First-principles data

compound, case, functional, remark, lg(k/s⁻¹) per bond from Eyring theory at 80 °C and c(etchant) = 1 mol/L
the aqueous cleavage of the Si-O bond of SiF3-OSi(OH)3 (a cluster model of SiO2) by HF2⁻, "3 further explicit waters, etchant at 1 mol/L, associative path", DLPNO-CCSD(T)/CBS//B3LYP-D4 plus ωB97M-V/SMD solvation, this method missed its lab check; the change with temperature is unreliable, 8.7
the aqueous cleavage of the Hf-N bond of Hf(OH)3-NHHf(OH)3 (a cluster model of the oxidised surface of a nitride of Hf) by HF2⁻, "3 further explicit waters, etchant at 1 mol/L, a path on which the metal first binds the new group", LC-ωPBE-D3(BJ)/SMD//B3LYP-D4, "this method missed its lab check; the change with temperature is unreliable; the metal has fewer neighbors than in many solids, so may react far more easily than its film; the metal may hold too few waters; ωB97M-V's barriers on metals are below measured ones; forms with a further bridge, which can be much lower, were left out", -1.7
Si-H bond cleavage in SiH(GeH3)F-H (a cluster model of SiGe) by F⁻ in aqueous solution, "3 added explicit waters, c(etchant) = 1 mol/L, along the associative path", ωB97M-V/C-PCM//B3LYP-D4, this method missed its lab check; the change with temperature is unreliable, -2.3
"breaking of the Hf-O bond in a cluster model of HfO2, Hf(OH)3-OHf(OH)3, on reaction with HF2⁻ in the aqueous phase", "explicit solvation by 2 further H2O, 1 mol dm⁻³ etchant, mechanism in which the metal first coordinates the new ligand", r²SCAN-D4/SMD//B3LYP-D4, "this method missed its lab check; the change with temperature is unreliable; the metal has fewer neighbors than in many solids, so may react far more easily than its film; the metal may hold too few waters; ωB97M-V's barriers on metals are below measured ones; forms with a further bridge, which can be much lower, were left out", 4.2
HF-mediated Si–O bond scission in the SiO2 model cluster Si(OH)F2-OSi(OH)3 in water, "3 added explicit waters, c(etchant) = 1 mol/L, along the associative path", r²SCAN-D4/SMD//B3LYP-D4, this method missed its lab check; the change with temperature is unreliable, 7.6